First-principles data

| Crystal | Space group | System | Functional | Remark | Result | observed |
|---|---|---|---|---|---|---|
| VTaC2 | R-3m | (10-10)-plane biaxial strain: +3% | SCAN | - | electronic density of states near the Fermi level (within about 0.2 eV) 0.433 states/eV per atom; mean Fermi velocity ⟨vF⟩ 4.665 10⁵ m/s | - |
| VZn3 | Pm-3m | -4.5% biaxial strain in the (001) plane | WC | - | electronic density of states near the Fermi level (within about 0.2 eV) 0.450 states/eV per atom; mean Fermi velocity ⟨vF⟩ 3.794 10⁵ m/s; strain energy 45.34 meV per atom; ⟨σ∥⟩ (tension positive) -13.10 GPa | - |
| CdI2-type PtSe2 | - | (0001)-plane biaxial strain: -3% | DFT-r2SCAN | - | electronic density of states near the Fermi level (within about 0.2 eV) 0.179 states/eV per atom | - |
| C15 NbCr2 | - | - | DFT-PBE | - | electronic density of states near the Fermi level (within about 0.2 eV) 1.122 states/eV per atom | - |
| MnFeCo2 | P4mm | +1% uniaxial strain along [100] | DFT-PBEsol | doubtful | electronic density of states near the Fermi level (within about 0.2 eV) 1.474 states/eV per atom; mean Fermi velocity ⟨vF⟩ 2.591 10⁵ m/s; spin polarization P close to the Fermi level -16.83 %; maximum atom-resolved spin moment 1.634 Bohr magnetons; strain energy 0.901 meV per atom; σ_uniaxial (tensile > 0) 2.919 GPa | - |
| ZrHfCN | Cm | (010)-plane biaxial strain: +1% | DFT-r2SCAN | - | electronic density of states near the Fermi level (within about 0.2 eV) 0.231 states/eV per atom; strain energy 4.167 meV per atom; ⟨σ∥⟩ (tension positive) 5.526 GPa | - |
| L12 AuCu3 | - | +1% uniaxial deformation along [001] | DFT-r2SCAN | - | electronic density of states near the Fermi level (within about 0.2 eV) 0.289 states/eV per atom; mean Fermi velocity ⟨vF⟩ 8.980 10⁵ m/s; strain energy 0.126 meV per atom; σ_uniaxial (tensile > 0) 0.777 GPa | - |
| CrReS4 | P2/m | - | DFT-PBE | - | electronic density of states near the Fermi level (within about 0.2 eV) 0.374 states/eV per atom | - |
| MoPtS4 | C2/m | - | rVV10 | - | electronic density of states near the Fermi level (within about 0.2 eV) 0.558 states/eV per atom | - |
| A15 V3Ga | - | - | DFT-PBE | - | electronic density of states near the Fermi level (within about 0.2 eV) 1.882 states/eV per atom | - |
| FeAs | P63/mmc | - | DFT-PBEsol | - | electronic density of states near the Fermi level (within about 0.2 eV) 0.899 states/eV per atom; mean Fermi velocity ⟨vF⟩ 3.246 10⁵ m/s; spin polarization P close to the Fermi level -35.48 %; maximum atom-resolved spin moment 1.009 Bohr magnetons | FeAs (MnP type, Pnma): ordered moment = 0.5 μB (for Fe, double-helical spin order) |
| SnBiBr | P3m1 | - | DFT (LDA) | doubtful | electronic density of states near the Fermi level (within about 0.2 eV) 0.403 states/eV per atom | - |
| Ta2VMn | P2/m | (001)-plane biaxial strain: -1% | DFT-PBE | - | electronic density of states near the Fermi level (within about 0.2 eV) 1.002 states/eV per atom; mean Fermi velocity ⟨vF⟩ 3.666 10⁵ m/s; strain energy 2.895 meV per atom; ⟨σ∥⟩ (tension positive) -2.658 GPa | - |
| ordered Hf0.4Zr0.6C | R-3m | (10-10)-plane biaxial strain: +0.5% | RPBE | - | electronic density of states near the Fermi level (within about 0.2 eV) 0.148 states/eV per atom | - |
| AgCuS | P4/nmm | at 8 gigapascals | DFT-PBE | doubtful | electronic density of states near the Fermi level (within about 0.2 eV) 0.070 states/eV per atom | - |
| Ni6BSi2 | P-62m | +1.6% uniaxial strain along [0001] | DFT-PBE | - | electronic density of states near the Fermi level (within about 0.2 eV) 0.431 states/eV per atom | - |